DFT results

- Y$_5$Al$_2$Bi (I4/mcm): r²SCAN Bi 6p electron count per atom (filled states) 3.8, centre of gravity of the occupied Bi 6p states with respect to the Fermi energy -3.11 eV